DFT results

harmonic transition-state theory on rev-vdW-DF2 predicts that the reaction HCl* → Cl* + H* on Si-terminated Mo3Si(110) precovered with 11.8 O per nm² (surface cell area 1.35 nm²) (remark: this method missed its lab check on clean surfaces' barriers; the surface itself rearranges; an adsorbed state may be short-lived; the layer has a lower arrangement that the search missed) has a lg(k_fwd/s⁻¹) at 200 °C of 5.6, a lg(k_fwd/s⁻¹) at 300 °C of 6.9 and a lg(k_fwd/s⁻¹) at 400 °C of 7.7.